[r2SCAN+rVV10] C11H10N2O5S (P-1): electrons per atom (filled shells, N 2p) = 3.4, band centre from the valence band top (filled shells, N 2p) = -3.85 eV, electrons per atom (filled shells, S 3p) = 1.2, band centre from the valence band top (filled shells, S 3p) = -7.47 eV
[r2SCAN shifted to the HSE06 gap] Li2Tl2SeS3 (C2): refractive index at 589 nm (at 8° from a) = 2.90, refractive index at 589 nm (nearly perpendicular to the ab plane) = 2.97, refractive index at 589 nm (along b) = 2.99
[r2SCAN meta-GGA] Sr6CaMg2 (C2/m): elastic constant (C11) = 23.0 GPa, elastic constant (C12) = 11.2 GPa, elastic constant (C13) = 11.7 GPa, elastic constant (C22) = 24.8 GPa, elastic constant (C23) = 8.8 GPa, elastic constant (C33) = 22.1 GPa
[r2SCAN meta-GGA] FeIr3Ga2 (P4/mmm): nearest neighbours (Ir–Ga) = 2.59 Å, nearest neighbours (Fe–Ir) = 2.62 Å
[r2SCAN meta-GGA] TiVMoIr (F-43m): permittivity at 633 nm (ε1) = -2.8, permittivity at 633 nm (ε2) = 33
[r2SCAN meta-GGA] NbFeRuZn (I-4m2): resistivity times mean free path along worst axis = 20.2 ×10⁻¹⁶ Ω m²
[r2SCAN meta-GGA] RhAuSn4 (Pbam): unscreened plasma energy of free electrons = 3.87 eV, least unscreened plasma energy over polarisations = 3.80 eV, lowest plasmon = 14.29 eV, plasmonic quality −ε1/ε2 at 633 nm = 0.11, sunlight absorbed by an opaque piece = 35 %, daylight through a 10 nm film = 14 %
[r2SCAN meta-GGA] Y6Sn2ON (Fm-3m): calculated band gap with spin-orbit coupling = 0.00 eV
[HSE06 hybrid DFT] LiNp2MoO8 (Cmmm): calculated least direct gap = 1.16 eV
[r2SCAN+rVV10] Cs3Ce2AcS6 (C2/m): sizes of spin moments (with spin-orbit coupling, Ce) = 0.99 μB
[r2SCAN meta-GGA] HfNiGa4 (Cmcm): calculated band gap with spin-orbit coupling = 0.00 eV
[r2SCAN+rVV10] CsHBrCl (Ima2): hole mass (along c) = 1.4 m_e, hole mass (along b) = 1.9 m_e, hole mass (along a) = 18 m_e
[r2SCAN+rVV10] MnAl2Te4 (P-42m): volume = 31 Å³/atom
[r2SCAN meta-GGA] Pa2N2Po (I4/mmm): unscreened plasma energy of free electrons = 1.26 eV, lowest plasmon = 15.49 eV, sunlight absorbed by an opaque piece = 67 %, daylight through a 10 nm film = 49 %, width of hyperbolic range = 0.00 eV, mean interband ε2 from 800 to 2500 nm = 7.2
[r2SCAN meta-GGA] TiPt12Zn3 (P4/mmm): unscreened plasma energy of free electrons = 4.65 eV, least unscreened plasma energy over polarisations = 3.74 eV, plasmonic quality −ε1/ε2 at 633 nm = 0.16, sunlight absorbed by an opaque piece = 34 %, daylight through a 10 nm film = 13 %, width of hyperbolic range = 0.00 eV
[r2SCAN+rVV10] Tl3Cu3Ta2S8 (C2): electron density of states mass = 1.0 m_e, effective density of conduction states at 300 K = 2.5e+19 per cm³, distance to the next conduction band = 0.00 eV, hole mass = 1.9 m_e, hole density of states mass = 2.7 m_e, effective density of valence states at 300 K = 1.1e+20 per cm³